Simulation summary

Within PBE, a (001) slab of rutile-type iridium oxide (film thickness 6.3 Å) (remark: doubtful: it includes the strain energy of another functional's geometry) is found to have an E_surf of 2.3 J/m2.

A (010) slab of monoclinic gallium(III) sulfide (Cc, #9) (film thickness 9.8 Å) was studied in AM05 (remark: doubtful: it includes the strain energy of another functional's geometry), where its E_surf equals 0.4 J/m2.

Within PBE, the (101) surface of AuTl2 (I4/mcm) (11.1 Å film) (remark: doubtful: it includes the strain energy of another functional's geometry) is found to have an E_surf of 0.4 J/m2.

The (11-20) surface of Si2CGe (P3m1) (6.8 Å film) was studied in PBEsol, where its E_surf equals 0.5 J/m2.

Within PBEsol, a (010) slab of Mg3ZnCd2Te6 (Cm, #8) (film thickness 13.6 Å) is found to have an E_surf of 0.3 J/m2.

Within r2SCAN+D3(BJ), the (001) surface of RbBiO2 (C2/c) (7.6 Å film) is found to have an E_surf of 0.5 J/m2.

The (100) surface of CuBiOTe (P4/nmm) (10.0 Å film) was studied in PBEsol, where its E_surf equals 0.4 J/m2.

A (110) slab of Fe2CoNiB2 (Fmm2, #42) (film thickness 7.0 Å) was studied in LDA, where its E_surf equals 3.2 J/m2.

Within SevenNet-0 (machine-learned potential), a (100) slab of GaAl4P5 (I-4, #82) (film thickness 17.4 Å) is found to have an E_surf of 1.3 J/m2.

A (11-20) slab of ilmenite-type magnesium metastannate (film thickness 5.3 Å) was studied in revPBE+D3(BJ) (remark: doubtful: it includes the strain energy of another functional's geometry), where its E_surf equals 1.8 J/m2.

A (100) slab of Fe3PtNi2 (Cmmm, #65) (film thickness 7.3 Å) was studied in PBE, where its E_surf equals 2.3 J/m2.

Within PBE, a (11-20) slab of AgAl (R-3m, #166) (film thickness 8.8 Å) (remark: doubtful: it includes the strain energy of another functional's geometry) is found to have an E_surf of 0.8 J/m2.